Calculated properties

When neutral argon in an interstitial position in Ga2Ba3Si2 (space group Immm) (35-atom simulation cell) is calculated with r2SCAN, the near-Fermi-level density of states (DOS, window half-width ≈ 0.4 eV) is 0.381 states/eV per atom.
When a lanthanum atom occupying an yttrium lattice site in Pt3FeY2Si4 (space group C222) (1 out of 6) is calculated with TASK, the near-Fermi-level density of states (DOS, window half-width ≈ 0.4 eV) is 0.353 states/eV per atom.
We ran r2SCAN on Mo substituting for Si (12-fold site) in C49 TiSi2 (space group Cmcm) (12.5% Mo) and found that its near-Fermi-level density of states (DOS, window half-width ≈ 0.4 eV) is 0.434 states/eV per atom.
When a rhenium atom occupying a tungsten lattice site in NiFe2W (space group I-4m2) (1 out of 8) is calculated with PBEsol, the near-Fermi-level density of states (DOS, window half-width ≈ 0.4 eV) is 0.912 states/eV per atom, the spin polarization P close to the Fermi level is -8.05 %, the M_tot per cell is 20.86 Bohr magnetons and the maximum atom-resolved spin moment is 1.817 Bohr magnetons.
We ran BLYP on Sn2Pd3Ag3 (space group Pmm2) and found that its near-Fermi-level density of states (DOS, window half-width ≈ 0.4 eV) is 0.395 states/eV per atom.
When C substituting for O in Ti6O (space group P-31c) (1 in 6) is calculated with r²SCAN+D3(BJ), the near-Fermi-level density of states (DOS, window half-width ≈ 0.4 eV) is 0.709 states/eV per atom.
When a gallium atom occupying a cadmium lattice site (site 3 of 3) in InCd6CuO8 (space group P-42m) (1 out of 12) is calculated with r2SCAN, the near-Fermi-level density of states (DOS, window half-width ≈ 0.4 eV) is 0.207 states/eV per atom, the M_tot per cell is 0.115 Bohr magnetons and the maximum atom-resolved spin moment is 0.068 Bohr magnetons.
We ran r²SCAN+SOC on Zn2Ag10AsP (space group I4/mmm) and found that its near-Fermi-level density of states (DOS, window half-width ≈ 0.4 eV) is 0.302 states/eV per atom and its energy relative to the composition-weighted average of Ag5ZnP and Ag5ZnAs in their P4/mmm forms is 0.702 meV atom⁻¹.
When a fluorine atom occupying a nitrogen lattice site (site 1 of 3) in Zr6N5 (space group C2/m) (1 out of 15) is calculated with PBEsol, the near-Fermi-level density of states (DOS, window half-width ≈ 0.4 eV) is 0.369 states/eV per atom.
We ran r²SCAN+rVV10 on Ti6AlSn (space group P-3m1) and found that its near-Fermi-level density of states (DOS, window half-width ≈ 0.4 eV) is 0.972 states/eV per atom.
We ran optB86b-vdW on Hg substituting for Ga (4-fold site) in Sr2ZnGa3Al4 (space group P-4m2) (1 in 12) and found that its near-Fermi-level density of states (DOS, window half-width ≈ 0.4 eV) is 0.269 states/eV per atom.
We ran optPBE-vdW on an iridium atom occupying an aluminum lattice site in AlB2 (space group P6/mmm) (1 out of 24) and found that its near-Fermi-level density of states (DOS, window half-width ≈ 0.4 eV) is 0.144 states/eV per atom.